formula & case & theory & remark & ω$_{harm}$ (intensity-weighted mean) [1/cm] \\
\hline
(101)-oriented alpha-cristobalite SiO$_{2}$ with 4.9 Q3 Si-OH surface sites per nm² & band of the Si-O stretch of OH bonded to Si (mixed with the motion of the slab's own bonds; bend of OH bonded to Si; the higher in wavenumber of 2 such; 5 modes per cell) at the reacting site after the step O-H* + HfCp2Cl2 → O-Hf(C5H5)2Cl* + HCl, A$_{cell}$ = 1.6 nm² & DFT (PBEsol) & such values missed their lab check in r2SCAN+rVV10; the product may have lower forms & 944 \\